Calculated properties

rev-vdW-DF2 run on the reaction COH* → OH* + C* on Ir(100) finished: d(C–O) at the transition state for the bond being cleaved = 1.97 Å, TS imaginary mode frequency with a frozen slab (absolute value) = 295 1/cm, Bader charge on the adsorbate in the transition state (net) = -0.71 e, zero-point energy correction to the forward activation energy = -0.04 eV
rev-vdW-DF2 run on CH3CCHC(CH3)O_ads → CH3CCHCCH3_ads + O_ads on aluminum-terminated Ni2Al3(10-11) finished: d(C–O) at the transition state for the bond being cleaved = 2.02 Å, TS imaginary mode frequency with a frozen slab (absolute value) = 220 1/cm, Bader charge on the adsorbate in the transition state (net) = -2.62 e, zero-point energy correction to the forward activation energy = -0.06 eV
rev-vdW-DF2 run on HCOOH* dissociation into HCO* and OH* on Ru(0001) with 2.0 preadsorbed CH2CHCHCH2 per nm², A = 1.02 nm² finished: d(C–O) at the transition state for the bond being cleaved = 1.94 Å, TS imaginary mode frequency with a frozen slab (absolute value) = 275 1/cm, Bader charge on the adsorbate in the transition state (net) = -0.82 e, zero-point energy correction to the forward activation energy = -0.04 eV